Q: What does r2SCAN give for Ce3N8NpSr4 (space group R-3m, No. 166)?
A: The electron density of states mass is 4.6 m_e, the effective density of conduction states at 300 K is 2.5e+20 per cm³, the distance to the next conduction band of its spin is 0.00 eV, the distance to the conduction bottom of the other spin is 0.06 eV, the hole mass is 9.3 m_e and the hole density of states mass is 7.9 m_e.

Task: estimate the r2SCAN result for ErInMgS4 (space group Imma, No. 74).
Answer: electron density of states mass 0.22 m_e, effective density of conduction states at 300 K 2.5e+18 per cm³, distance to the next conduction band 1.01 eV, hole mass 1.1 m_e, hole density of states mass 2.0 m_e and effective density of valence states at 300 K 7e+19 per cm³

Q: What does r2SCAN+rVV10 give for C26H18I2N2Pd (space group P-1)?
A: The electron density of states mass is 6.0 m_e, the effective density of conduction states at 300 K is 3.7e+20 per cm³, the distance to the next conduction band is 0.09 eV, the hole mass is 9.2 m_e, the hole density of states mass is 6.2 m_e and the effective density of valence states at 300 K is 3.9e+20 per cm³.

Task: estimate the r2SCAN result for matlockite-type ClGdO.
Answer: electron density of states mass 2.8 m_e, effective density of conduction states at 300 K 1.2e+20 per cm³, distance to the next conduction band of its spin 0.11 eV, hole mass 2.2 m_e, hole density of states mass 6.9 m_e and effective density of valence states at 300 K 4.5e+20 per cm³